DFT results

rev-vdW-DF2 predicts that the reaction Ru(Me-amd)2(CO)2* → Ru(Me-amd)(CO)2* + Me-amd* on Ru(10-15) precovered with 17.7 Si per nm² (1.69 nm² cell, Me-amd: N,N'-dimethylacetamidinate) (remark: the surface itself rearranges; the layer is metastable; DFT didn't follow the whole path) has a Ru-N bond length in the transition state (breaking bond) of 2.18 Å, a magnitude of the imaginary vibrational wavenumber at the saddle point, slab kept rigid of 72 cm^-1, a Bader charge on the adsorbate in the transition state (net) of -0.82 e and an E_ZPE(TS) − E_ZPE(IS) of -0.01 eV.